Computed values

α-cristobalite SiO2(101) with 4.9 single silanols per nm², reaction O-Hf(NEtMe)3* + H2Se → O-Hf(NEtMe)2(SeH)* + HNEtMe (co-reactant's ligand exchange; following O-H* + Hf(NEtMe)4 → O-Hf(NEtMe)3* + HNEtMe; the grafted Hf is bonded to one O and one OH of the surface), 1.63 nm² cell by rev-vdW-DF2//r2SCAN+rVV10 (remark: r2SCAN+rVV10 missed its lab check on barriers; a lower path may exist; includes a rearrangement after desorption) => maximum uphill energy along the full pathway through desorption, from any state to any later one 0.60 eV
Mo(110) whose terrace holds 5.4 Cl atoms per nm², etch step *MoCl4 + *Cl → MoCl5(g) (the Mo is an adatom, and takes Cl from the terrace), in-plane supercell area: 1.12 nm2 by RPBE//r2SCAN+rVV10 (remark: not checked against measurements; the open-shell product is less sure) => effective activation energy Ea,eff (largest uphill climb from any state to a later one, desorption included) 3.10 eV